First-principles data

formula & system & theory & remark & Hill-averaged bulk modulus [GPa] & G$_{VRH}$ [GPa] \\
\hline
polar orthorhombic (Pca21) HfO2 with Si on 3.12% of the cation sites and Sn on 3.12% of the cation sites & stress-free, one quasi-random Hf30SiSnO64 cell & DFT (LDA) & not checked against measurements & 218 & 110 \\
cobalt-doped ZrO$_2$ in the polar Pca2_1 phase, Co on 6.25% of cation sites with compensating V_O on 3.12% of O sites & stress-free, Zr$_{30}$Co$_2$O$_{62}$ SQS supercell, one configuration & DFT-PBEsol & not checked against measurements & 188 & 88 \\
polar orthorhombic (Pca21) ZrO2 with Gd on 12.5% of the cation sites and Ta on 12.5% of the cation sites & stress-free, one quasi-random Zr24Gd4Ta4O64 cell & DFT-r2SCAN & not checked against measurements; uncertain, as one strain is very soft & 164 & 92 \\
polar orthorhombic (Pca21) ZrO2 with Ce on 6.25% of the cation sites & stress-free, one quasi-random Zr30Ce2O64 cell & DFT (LDA) & not checked against measurements & 223 & 105 \\
manganese-doped ZrO$_2$ in the polar Pca2_1 phase, Mn on 6.25% of cation sites with compensating V_O on 3.12% of O sites & stress-free, Zr$_{30}$Mn$_2$O$_{62}$ SQS supercell, one configuration & DFT-PBEsol & not checked against measurements & 192 & 89 \\
polar orthorhombic (space group No. 29) HfO$_2$ with Si on 3.12% of cation sites and uncompensated V_O on 3.12% of the O sublattice & stress-free, Hf$_{31}$SiO$_{62}$ SQS supercell, one configuration & r2SCAN+rVV10 & not checked against measurements & 217 & 112 \\
polar orthorhombic (Pca21) ZrO$_2$ with Sc on 6.25% of the cation sites and F on 3.12% of the anion sites & stress-free, Zr$_{30}$Sc$_2$O$_{62}$F$_2$ SQS supercell, one configuration & DFT (LDA) & not checked against measurements & 221 & 108 \\
barium and tungsten co-doped tetragonal-phase ZrO$_2$ (P42/nmc), at 6.25% and 6.25% of cation sites, respectively & stress-free, Zr$_{28}$Ba$_2$W$_2$O$_{64}$ SQS supercell, one configuration & r2SCAN+rVV10 & not checked against measurements; the tetragonal cell is distorted, and is tetragonal only on average & 180 & 45 \\
Hf$_{0.5}$Zr$_{0.5}$O$_2$ in the polar orthorhombic Pca2_1 structure with Mo replacing 12.5% of the cations and 6.25% of the cation sites left empty for charge compensation & stress-free, Zr$_{14}$Hf$_{12}$Mo$_4$O$_{64}$ SQS supercell, one configuration & DFT-r2SCAN & not checked against measurements; the polar phase is strongly distorted; uncertain, as one strain is very soft & 89 & 39 \\
m-phase ZrO$_2$ (P21/c) containing aluminum at 3.12% and tantalum at 3.12% of all cations & stress-free, Zr$_{30}$AlTaO$_{64}$ SQS supercell, one configuration & r2SCAN+rVV10 & not checked against measurements & 175 & 90 \\
Sc,P-codoped polar orthorhombic Hf$_{0.5}$Zr$_{0.5}$O$_2$ (Pca2₁) with 3.12% Sc and 3.12% P on the cation sites & stress-free, Hf$_{15}$Zr$_{15}$ScPO$_{64}$ SQS supercell, one configuration & DFT-PBEsol & not checked against measurements & 198 & 97 \\
gadolinium and tantalum co-doped tetragonal-phase Hf$_{0.5}$Zr$_{0.5}$O$_2$ (P42/nmc), at 12.5% and 12.5% of cation sites, respectively & stress-free, Hf$_{12}$Zr$_{12}$Gd$_4$Ta$_4$O$_{64}$ SQS supercell, one configuration & r2SCAN+rVV10 & not checked against measurements; the tetragonal cell is distorted, and is tetragonal only on average & 199 & 64 \\
polar orthorhombic (Pca21) Hf0.5Zr0.5O2 with Gd on 3.12% of the cation sites, Sc on 3.12% of the cation sites and compensating vacancies on 1.56% of the O sites & stress-free, one quasi-random Hf15Zr15GdScO63 cell & DFT-r2SCAN & not checked against measurements & 209 & 104 \\
Ga,Ta-codoped polar orthorhombic Hf$_{0.5}$Zr$_{0.5}$O$_2$ (Pca2₁) with 3.12% Ga and 3.12% Ta on the cation sites & stress-free, Hf$_{15}$Zr$_{15}$GaTaO$_{64}$ SQS supercell, one configuration & DFT (LDA) & not checked against measurements & 223 & 111 \\
P21/c HfO$_2$ with 6.25% of the cations replaced by Cd, charge-balanced by O vacancies at 3.12% site concentration & stress-free, Hf$_{30}$Cd$_2$O$_{62}$ SQS supercell, one configuration & r2SCAN+rVV10 & not checked against measurements & 207 & 94 \\
polar orthorhombic (Pca21) ZrO2 with Y on 12.5% of the cation sites and W on 6.25% of the cation sites & stress-free, one quasi-random Zr26Y4W2O64 cell & r2SCAN+rVV10 & not checked against measurements & 185 & 96 \\
lutetium-doped tetragonal Hf$_{0.5}$Zr$_{0.5}$O$_2$ (space group P42/nmc) with Lu on 18.8% of its cation sites and compensating vacancies on 4.69% of its O sites & stress-free, Hf$_{13}$Zr$_{13}$Lu$_6$O$_{61}$ SQS supercell, one configuration & r2SCAN+rVV10 & not checked against measurements; nearer to cubic than to tetragonal & 193 & 71 \\
dual cation-doped m-Hf$_{0.5}$Zr$_{0.5}$O$_2$ (P21/c) with Gd on 12.5% and Ti on 6.25% of cation sites and charge-compensating vacancies on 3.12% of O sites & stress-free, Hf$_{13}$Zr$_{13}$Gd$_4$Ti$_2$O$_{62}$ SQS supercell, one configuration & r2SCAN+rVV10 & not checked against measurements & 151 & 85 \\
t-phase HfO$_2$ (space group P42/nmc) with 3.12 cation% Ti & stress-free, Hf$_{31}$TiO$_{64}$ SQS supercell, one configuration & r2SCAN+rVV10 & not checked against measurements & 202 & 55 \\
gadolinium-doped HfO$_2$ in the polar Pca2_1 phase, Gd on 6.25% of cation sites with compensating V_O on 1.56% of O sites & stress-free, Hf$_{30}$Gd$_2$O$_{63}$ SQS supercell, one configuration & r2SCAN+rVV10 & not checked against measurements & 217 & 110 \\
polar orthorhombic HfO$_2$ with Te substituting for 12.5% of the cations & stress-free, Hf$_{28}$Te$_4$O$_{64}$ SQS supercell, one configuration & DFT-PBEsol & not checked against measurements & 204 & 103 \\
Y,Nb-codoped polar orthorhombic ZrO$_2$ (Pca2₁) with 3.12% Y and 3.12% Nb on the cation sites & stress-free, Zr$_{30}$YNbO$_{64}$ SQS supercell, one configuration & DFT-r2SCAN & not checked against measurements & 199 & 104 \\
polar orthorhombic (Pca21) Hf0.5Zr0.5O2 with Zn on 9.38% of the cation sites and compensating vacancies on 4.69% of the O sites & stress-free, one quasi-random Zr15Hf14Zn3O61 cell & DFT-HSE06 & not checked against measurements & 193 & 86 \\
P21/c Hf$_{0.5}$Zr$_{0.5}$O$_2$ with 3.12% of the cations replaced by Ca, charge-balanced by O vacancies at 1.56% site concentration & stress-free, Zr$_{16}$Hf$_{15}$CaO$_{63}$ SQS supercell, one configuration & r2SCAN+rVV10 & not checked against measurements & 184 & 94 \\
polar orthorhombic ZrO$_2$ with Ce substituting for 3.12% of the cations & stress-free, Zr$_{31}$CeO$_{64}$ SQS supercell, one configuration & DFT (LDA) & not checked against measurements & 224 & 108 \\
polar orthorhombic HfO$_2$ with C substituting for 6.25% of the cations & stress-free, Hf$_{30}$C$_2$O$_{64}$ SQS supercell, one configuration & DFT-r2SCAN & not checked against measurements & 202 & 101 \\
polar orthorhombic (Pca21) ZrO$_2$ with Sc on 12.5% of the cation sites and F on 6.25% of the anion sites & stress-free, Zr$_{28}$Sc$_4$O$_{60}$F$_4$ SQS supercell, one configuration & r2SCAN+rVV10 & not checked against measurements & 204 & 104 \\
chromium-doped Hf$_{0.5}$Zr$_{0.5}$O$_2$ in the polar Pca2_1 phase, Cr on 12.5% of cation sites with compensating V_O on 3.12% of O sites & stress-free, Hf$_{14}$Zr$_{14}$Cr$_4$O$_{62}$ SQS supercell, one configuration & DFT (LDA) & not checked against measurements & 208 & 97 \\
polar orthorhombic (space group No. 29) ZrO$_2$ with Ca on 3.12% of cation sites, compensating V_O on 1.56% and uncompensated V_O on 3.12% of O sites & stress-free, Zr$_{31}$CaO$_{61}$ SQS supercell, one configuration & DFT-PBEsol & not checked against measurements & 197 & 91 \\
HfO$_2$:Ta,N (P21/c monoclinic) with 3.12% cation-site Ta and 1.56% anion-site N & stress-free, Hf$_{31}$TaO$_{63}$N SQS supercell, one configuration & r2SCAN+rVV10 & not checked against measurements & 198 & 105 \\
anion-doped polar o-Hf$_{0.5}$Zr$_{0.5}$O$_2$ with 3.12% of the anion sites occupied by N and 1.56% of the O sites vacant as charge compensation & stress-free, Hf$_{16}$Zr$_{16}$O$_{61}$N$_2$ SQS supercell, one configuration & DFT-r2SCAN & not checked against measurements & 217 & 108 \\
t-ZrO$_2$ (space group P42/nmc) with 6.25% Ge placed in adjacent cation planes in turn, the planes perpendicular to b of the polar phase & unstrained Zr$_{30}$Ge$_2$O$_{64}$ supercell & r2SCAN+rVV10 & not checked against measurements & 198 & 77 \\